DFT results

crystal & space group & case & method & remark & result \\
\hline
CeRu2P2 & I4/mmm & (100) surface, 6.0 Å film & hybrid DFT (HSE06) & doubtful: the cell's symmetry or starting geometry may have kept it from a lower structure & vacuum work function 4.17 eV \\
ordered Sn0.5Ge0.5S0.125Se0.875 & No. 6 & point defect Va_{Se}^× (site 4 of 5), simulation box of 32 atoms & hybrid DFT (HSE06) & - & calculated widest gap in the density of states around E_F 0.759 eV; calculated HOMO-LUMO gap 0.759 eV \\
SiBiTe3 & R-3 & sheet, 2 layers & r2SCAN+D3(BJ) & - & ionisation energy 5.26 eV \\
Hf4CuZn3 & No. 123 & point defect Va_{Hf}^× (14-fold site), supercell size: 32 atoms, reference: pure elements & r2SCAN+SOC & doubtful: it includes the strain energy of another functional's geometry & ΔE_f 2.01 eV \\
(001)-oriented BaSr2Pd surface & No. 63 & film thickness 5.2 Å & WC & doubtful: it includes the strain energy of another functional's geometry & surface energy 0.42 J m⁻² \\
Mn2Cr3AlSe8 & No. 166 & point defect S_{Se} (next to 3 Cr and 1 Mn), substituted fraction x = 1/16 & PBEsol+DMFT & - & largest long-lived d-shell local moment in the paramagnetic state 4.784 μ_B; highest instantaneous on-site magnetic moment of the d electrons 4.808 μ_B \\
sodium bismuth titanate (NaBiTi2O6) & No. 99 & point defect Ge_{Bi}, substituted fraction x = 1/4 & DFT (r2SCAN) & - & net spin magnetisation per cell 1 μ_B; largest single-site spin moment (m_max) 0.199 μ_B \\
tungsten tetraboride (WB4) & No. 71 & - & MACE-MPA-0 (machine-learned potential) & - & elastic Debye temperature θ_D 753.9 K \\
TiCu2Al3 & No. 6 & point defect Ti_{Al}^× (site 1 of 3), supercell size: 24 atoms, reference: pure elements & hybrid DFT (HSE06) & doubtful: it includes the strain energy of another functional's geometry & ΔE_f 0.41 eV \\
ZnInAl10 & No. 12 & - & hybrid DFT (HSE06) & - & density of states within about 0.4 eV of the Fermi energy 0.301 states/eV per atom \\
Sn2GeTe4 & P-1 & neutral Te vacancy (5-fold site), 35-atom cell, from the pure elements & r2SCAN+rVV10+SOC & doubtful: it includes the strain energy of another functional's geometry & ΔE_f 1.06 eV \\
(110)-oriented Zr3Te surface & No. 123 & film thickness 7.8 Å & hybrid DFT (HSE06) & - & vacuum work function 3.73 eV \\